Computed values

Q: What does rev-vdW-DF2 give for Si3H8 on the Si-terminated CoSi2(111) surface bearing 0.7 1,4-diisopropyl-1,4-diazabutadiene ligands per nm² (1.49 nm² cell, iPr-dad: 1,4-diisopropyl-1,4-diazabutadiene) (remark: this method missed its lab check on clean surfaces)?
A: The surface binding energy of the adsorbate, Eb (negative if bound) is -0.69 eV.

Task: estimate the HSE06-D3//r²SCAN+rVV10 result for fluorinated m-ZrO2(-111) (18.0 F/nm²) with adsorbed WCl5 (molecular adsorbate, areal density 0.75 nm⁻²) (remark: not checked against measurements; the surface is metastable, as it has a lower form; a bond of the surface opens).
Answer: adsorption energy, negative when adsorption is favourable -1.27 eV

Q: What does r²SCAN+rVV10 give for SiMe3(NHSiMe3) adsorbed on bare GaN(10-10) (coverage 0.55 per nm², intact) (remark: not checked against measurements; at best metastable, as a reacted form is lower in r2SCAN+rVV10)?
A: The adsorption energy, negative when adsorption is favourable is -1.65 eV.

Task: estimate the optB88-vdW//rev-vdW-DF2 result for Ni(PF3)4 adsorbed on Ni/Si-terminated NiSi(111) precovered with 1.9 PF3 per nm² (1.54 nm² cell) (remark: the same calculation in rev-vdW-DF2 missed its lab check on clean surfaces).
Answer: surface binding energy of the adsorbate, Eb (negative if bound) -0.97 eV and weakening of adsorption relative to the clean surface (positive if weaker) -0.23 eV